DFT results

In2Ga2Sb3As (P3m1), (0001) in-plane biaxial strain of -1.5%; PET-MAD-S 1.6 (machine-learned potential); elastic strain energy: 4.188 meV atom⁻¹; direction-averaged in-plane stress σ_ip (positive for tension): -1.494 GPa
calcium tin telluride Ca2SnTe3 (Immm), uniaxial strain ε = +1% along [010]; PBEsol; elastic strain energy: 0.991 meV atom⁻¹; σ (uniaxial, tension positive): 0.991 GPa
Cs2Sr2PBi (P4mm), +1.5% biaxial strain in the (100) plane; SevenNet-l3i5 (machine-learned potential); elastic strain energy: 2.247 meV atom⁻¹; direction-averaged in-plane stress σ_ip (positive for tension): 0.501 GPa
gamma-TiAl, uniaxial strain ε = -2% along [001]; EAM (force field); elastic strain energy: 2.563 meV atom⁻¹; σ (uniaxial, tension positive): -2.359 GPa
Hf3TiO8 (C2/m), -2.4% biaxial strain in the (001) plane, other dimensions held; PBEsol; elastic strain energy: 22.82 meV atom⁻¹; direction-averaged in-plane stress σ_ip (positive for tension): -12.93 GPa
Mg2Zn2S3Te (Amm2), uniaxial strain ε = -1.2% along [010]; MACE-MPA-0 (machine-learned potential); elastic strain energy: 0.627 meV atom⁻¹; σ (uniaxial, tension positive): -0.705 GPa
yttrium selenide Y2Se3 (C2/m), (001) in-plane biaxial strain of +3%; PBEsol; elastic strain energy: 12.99 meV atom⁻¹; direction-averaged in-plane stress σ_ip (positive for tension): 2.399 GPa
Cu3N (Pm-3m), +1.6% biaxial strain in the (110) plane; r2SCAN; elastic strain energy: 3.608 meV atom⁻¹; direction-averaged in-plane stress σ_ip (positive for tension): 2.622 GPa
tantalum oxide Ta2O5 (Cmmm), applied [001]–[100] shear of +4.5%; r2SCAN+D3(BJ); elastic strain energy: 5.846 meV atom⁻¹; shear stress σ_s: 3.035 GPa
stibnite Sb2S3 (Pnma), +1.5% biaxial strain in the (001) plane; r2SCAN+D4; elastic strain energy: 2.101 meV atom⁻¹; direction-averaged in-plane stress σ_ip (positive for tension): 0.895 GPa
lanthanum gallium selenide LaGaSe2 (P2_1), (001) in-plane biaxial strain of +1%; MACE-MPA-0 (machine-learned potential); elastic strain energy: 1.734 meV atom⁻¹; direction-averaged in-plane stress σ_ip (positive for tension): 1.074 GPa
magnesium carbide Mg2C (Fm-3m), (001) in-plane biaxial strain of -1.5%; SevenNet-0+D3(BJ) (machine-learned potential); elastic strain energy: 6.298 meV atom⁻¹; direction-averaged in-plane stress σ_ip (positive for tension): -5.429 GPa
Cu3AsTe2Se2 (C2), +2% uniaxial strain along [001]; HSE06; elastic strain energy: 1.335 meV atom⁻¹; σ (uniaxial, tension positive): 0.884 GPa
bismuth titanium oxide Bi2Ti4O11 (C2/m), ε = +1% along [010], all other strain components zero; r2SCAN; elastic strain energy: 1.286 meV atom⁻¹; σ (uniaxial, tension positive): 3.324 GPa
SiP (P-3m1), (0001) in-plane biaxial strain of -2%; r2SCAN+rVV10; elastic strain energy: 11.44 meV atom⁻¹; direction-averaged in-plane stress σ_ip (positive for tension): -4.457 GPa
LiSrP (P-6m2), +2.4% biaxial strain in the (11-20) plane, other dimensions held; LDA; elastic strain energy: 8.483 meV atom⁻¹; direction-averaged in-plane stress σ_ip (positive for tension): 2.649 GPa